DFT results

## gas-phase EI fragmentation pathway MoCl(OH) + e⁻ → [MoCl]⁺ + OH + 2e⁻
r2SCAN-D4//ωB97X-D3(BJ) results
remark: not checked against measurements
thermodynamic threshold energy at 0 K: 12.31 eV

## monoclinic (P21/c) Hf0.5Zr0.5O2 with Ti on 6.25% of the cation sites, clamped to the polar phase's (111) plane at +1% biaxial strain, in its own lowest orientation, one quasi-random Hf15Zr15Ti2O64 cell
HSE06 on r2SCAN+rVV10 geometries results
remark: not checked against measurements
calculated band gap (counting any defect levels): 4.92 eV

## gas-phase dissociative ionization e⁻ + SnMe2Et → SnMeEt⁺ + CH3 + 2 e⁻
B2GP-PLYP-D3(BJ)//ωB97X-D3(BJ) results
remark: not checked against measurements
thermodynamic threshold energy at 0 K: 9.08 eV

## initially unpassivated cubic TaN(100) with chlorine adsorbed to an areal density of 2.6 atoms/nm², reaction 1/2 Cl2(g) → Cl(surface), 0.77 nm² cell
RPBE//r2SCAN+rVV10 results
remark: not checked against measurements; the starting surface has a lower form
average ΔE of reaction over the coverage range from zero to the present coverage: -2.44 eV
interval-averaged reaction energy (coverage from 1.3/nm² to the current coverage): -2.38 eV

## polar orthorhombic (Pca21) ZrO2 with Ti on 9.38% of the cation sites, stress-free, one quasi-random Zr29Ti3O64 cell
r2SCAN+rVV10 results
effective coordination number of Ti: 5.5
average length of bonds to Ti: 1.981 Å
effective coordination number of Zr: 6.6
average length of bonds to Zr: 2.140 Å
effective coordination number of O: 3.3
average length of bonds to O: 2.121 Å

## antipolar o-HfO2 (Pbca) with 6.25% Be cation substitution compensated by 3.12% vacancies on the O sublattice, stress-free, one quasi-random Hf30Be2O62 cell
r2SCAN+rVV10 results
mean net Bader charge of Be: 1.76 e
mean net Bader charge of Hf: 2.73 e
mean net Bader charge of O: -1.38 e

## gaseous MnF2⁻, quintet, anion of: manganese difluoride
B2GP-PLYP-D3(BJ)//ωB97X-D3(BJ) results
remark: spin-contaminated
electronic energy of the S = 3 state relative to the S = 2 state: 0.29 eV

## atomic tungsten adsorbed on tetragonal WSi2(112) with Si termination
rev-vdW-DF2 results
Bader net charge Q_ads: -0.07 e
work function shift on adsorption at 1 adsorbate per 1.24 nm²: -0.16 eV
highest harmonic wavenumber of the adsorbate: 160 cm^-1

## Mo(110) under 3% of biaxial tension
DFT (PBEsol) results
WF: 4.60 eV

## cubic dysprosium sesquioxide, Ta_{i}, with the pure elements as reservoirs
rev-vdW-DF2 with HSE06 band edges results
remark: a lower state may be missing; an unsure finite-size correction; the guest's 4f shell is frozen; not checked against measurements
E_form (EF at midgap): 2.69 eV
preferred defect charge q with the electron chemical potential at mid-gap: 5 e

## anatase titanium(IV) oxide (space group I41/amd), Zn_{i}, in the growth that favours it most, with chemical potentials relative to the elements of 0 eV for Zn
r2SCAN with HSE06 band edges + a hydrogenic model with r2SCAN's band mass results
remark: a lower state may be missing; not checked against measurements
E_form at the VBM (q = +1): -2.08 eV
E_form at the VBM (q = 0): 1.55 eV

## W(110) (clean surface), O atom (bonded to C and Hf) of intact adsorbed Hf(OMe)4, coverage 0.88 per nm²
PBEsol ΔSCF on r2SCAN+rVV10 geometries results
remark: not checked against measurements
core-level O 1s binding-energy shift (relative to O bonded to C and Hf in gaseous Hf(OMe)4, after adding the adsorbate-free surface's work function): -0.52 eV

## a free-standing (001) film of 2 cation layers cut from monoclinic (P21/c) HfO2, with 2 H2O taken up on each face per 26 Å² cell
HSE06 on r2SCAN+rVV10 geometries results
remark: not checked against measurements
energy measured from the monoclinic (P21/c) bulk and a reservoir of free H2O at 0 K: 28.3 meV per cation

## amorphous SiO2 surface with an OH density of 4.1 nm⁻², etch step (*O)2SiF2 + HF(g) + NH3(g) → (*O)SiF3 + *OH + NH3(g) (HF breaking the Si-O back bond, with NH3 as the proton's relay; once the site has reacted with 1 HF), at a site where one Si atom starts bonded to F at 1.57, F at 1.58, O at 1.59, O at 1.61 Å, 1.45 nm² cell
r2SCAN+rVV10 results
remark: this method missed its lab check on barriers; a higher saddle may lie on the way; one patch of a glass that a learned potential made; one site of one small amorphous model; the surface is metastable, as it has a lower form
reaction barrier with respect to the adsorbed reactant: 0.59 eV
relative energy of the transition state, with the separated reactants as zero: -1.26 eV
reverse activation barrier relative to an intermediate: 0.52 eV
overall barrier height with desorption, max(Ej − Ei) for state j after state i: 1.18 eV

## the gas-phase ion-pair formation e⁻ + Ni(CO)(CNMe) → Ni(CO)⁺ + CNMe⁻ (as loosely held pieces) + e⁻, CNMe: methyl isocyanide
r2SCAN-D4//ωB97X-D3(BJ) results
remark: not checked against measurements; the double hybrid and the other functionals disagree
thermodynamic threshold energy at 0 K: 10.49 eV

## 3-atom Co cluster on the TiN(111) surface terminated with a monolayer of NH substituting for the next N layer, lowest form found, unreacted with the surface
r2SCAN+rVV10 results
remark: this method missed its lab check; an idealized termination
−E_form per atom of the adsorbed cluster, relative to isolated adatoms (positive = stable): 0.34 eV
cohesive energy per atom of the adsorbed cluster, including its bonding to the surface, vs. free atoms (positive = bound): 3.37 eV

## the gas-phase dissociative electron attachment e⁻ + SnCl2(C2H4) → SnCl(C2H4) + Cl⁻
CCSD(T)//ωB97X-D3(BJ) results
remark: not checked against measurements
thermodynamic threshold energy at 0 K: 0.23 eV

## SiI3/t-MoSi2(112) (Si-terminated)
rev-vdW-DF2 results
minimum Si(ads)-Si(surf) bond distance: 2.35 Å
longest intra-adsorbate I-Si bond length: 2.49 Å

## aqueous conversion of [Ti(NH2O)(OH)3(H2O)] (roughly octahedral, singlet, ligand bound by 1 O on N and 1 amine N) to [Ti(NH2O)(OH)3(H2O)2] (pentagonal bipyramidal, singlet, ligand bound by 1 O on N and 1 amine N), balanced by liquid water; ligand, in any protonation state: hydroxylamine
LC-ωPBE-D3(BJ)/SMD//B3LYP-D4 with no outer waters results
remark: not checked against measurements
ΔG° at 25 °C: 24.3 kJ mol⁻¹

## Y in place of Al paired with O in place of N at the 180° domain wall on (10-10) in wurtzite AlN, the zigzag inversion boundary IDB*, charge +1, defect at (0.333, 0.667, 0) and (-0.333, 0.333, 0) of the non-polar parent's cell, one defect per 93 Å² of wall
LDA on r2SCAN+rVV10 geometries results
remark: not checked against measurements; uncorrected for its images' field, which can attract the wall
defect binding energy at the domain wall, where positive values favour binding: 0.217 eV
unsigned energy difference of the defect between the two domains: 0.000 eV

## SiH2I_ad → SiHI_ad + H_ad on TiSi2(021) (C49 phase, Si termination, axes b > c > a)
rev-vdW-DF2 results
remark: this method missed its lab check
activation energy (Ea) relative to the adsorbed reactant state: 0.31 eV

## clean Si(001)-(2×1) surface, band of the rock of AsH2 bonded to Si (one mode per cell) at the reacting site after the step AsH3(g) → AsH2* + H* (at the two atoms of one dimer (bare Si and bare Si)), 2.4 nm² cell
rev-vdW-DF2 results
remark: not checked against measurements; the product may have lower forms
surface-normal component of the infrared intensity per cell: 2.0 km/mol

## the Σ75 (7-51)[11-2] symmetric tilt grain boundary in fcc Al
RPBE results
remark: not checked against measurements
interfacial work of separation: 1.46 J/m²

## reaction Ir(Me-amd)(CO)2* → Ir(CO)2* + Me-amd* on Al/Ir-terminated IrAl(110), Me-amd: N,N'-dimethylacetamidinate
harmonic transition-state theory on r2SCAN+rVV10//rev-vdW-DF2 results
remark: the same calculation in rev-vdW-DF2 missed its lab check on barriers
log10 kf(200 °C) in s⁻¹: 10.8
log10 kf(300 °C) in s⁻¹: 11.1
log10 kf(400 °C) in s⁻¹: 11.3
base-10 logarithm of the per-site reverse rate constant in s⁻¹ at 300 °C and unit coverages: 6.1
log10 γ at 300 °C, γ = reaction probability per gas-surface collision: 0.0